With DFT-HSE06, we obtain for Ga substituting for Si neighboring a native C interstitial in 4H-silicon carbide (4H polytype, charge 0, spin 1/2, on the quasi-cubic site of Si, about Cs symmetry, nucleus: Si with 4 C at 1.86 to 1.90 Å, 3.27 Å from the atom with the most spin, mean of 2 alike) (remark: rough, as it's sensitive to the k-mesh; the isotropic part lacks core polarization) an isotropic part of the ²⁹Si hyperfine tensor of -11.4 MHz and an axial component b of the ²⁹Si hyperfine tensor (A∥ = a + 2b) of -0.17 MHz.